Computed values

Crystal; Symmetry; System; Theory; Remark; Result; observed
ZnSi2N2; P-3m1; -; HSE; -; calculated direct band gap 1.39 eV; -
K2SrO2; Pbcn; -; HSE; -; calculated E_g 3.14 eV; -
YSc5N6; C2/m; -; HSE; -; calculated E_g 0.95 eV; -
CaH3IO6; R3; (01-12) surface; r2SCAN+rVV10; -; surface formation energy 0.61 J m-2; -
ZnFe2O4; P21/m; -; r2SCAN+U; -; magnetic moment per atom 0.00 μ_B/atom; -
HfGe2O6; C2/c; -; HSE; -; calculated E_g 5.92 eV; -
NiPd2Te2; Ibam; -; r²SCAN; -; E_form -0.30 eV per atom; -
YPaAs2; P4/nmm; -; r²SCAN; the magnetic order is undecided; magnetic moment per atom 0.00 μ_B/atom; -
Cs2AgCl3; Pnma; (012) surface, against: InP; HSE06, as a correction to r2SCAN+rVV10; about 0.5 eV more on a face of like energy; "ionization energy I from DFT-HSE06 6.36 eV; EA (HSE06) 1.80 eV"; -
MnHf2N4; Pnnm; -; r²SCAN; -; incompressibility 224 GPa; -
Bi2SeS2; C2/m; (401) surface; r2SCAN+D4; -; surface formation energy 0.27 J m-2; -
CaY7Ag2GeSi6As3; Cm; (42-1) surface; r²SCAN; -; surface formation energy 0.93 J m-2; -
Sr3IrO6; R-3c; (10-14) surface; r²SCAN; -; surface formation energy 1.06 J m-2; -
CuBe3CoO5; P63mc; -; r2SCAN+U; -; calculated E_g 2.67 eV; -
HgSnAs2; P-4m2; -; r2SCAN+rVV10; -; magnetic moment per atom 0.00 μ_B/atom; -
Sr32O31; P2/m; (001) surface; r²SCAN; on the first side of (001), next to Sr; "r2SCAN E_act for surface dissociation of CH4 (gas-phase initial state) 0.95 eV; E_TS for CH4 dissociation in r2SCAN 0.95 eV; final-state energy for CH4 dissociation onto adjacent sites (r2SCAN) -1.22 eV"; -
Cu3O2(O2); P-1; -; r2SCAN+U+rVV10; -; incompressibility 152 GPa; -
CsScSe2; R3m; (01-12) surface; r²SCAN; -; surface formation energy 0.32 J m-2; -
cubic ZrPt3; -; -; r²SCAN; -; E_form -1.11 eV per atom; ZrPt3 (P63/mmc): formation enthalpy -552 kJ/mol (298 K)
Cs2W3O8F4; C2; -; r2SCAN+rVV10; -; E_form -2.63 eV per atom; -
LiSbS2; R-3; -; r2SCAN+D4; -; magnetic moment per atom 0.00 μ_B/atom; -
Na2In2SiSe6; Cc; -; r2SCAN+rVV10; -; atomic volume 27.9 Å³ per atom; -
Cd2GeSiP4; I-4; -; r2SCANh; -; calculated E_g 2.13 eV; -
NaMoSeS; P-1; (001) surface; r2SCAN+rVV10; may be polar; surface formation energy 0.79 J m-2; -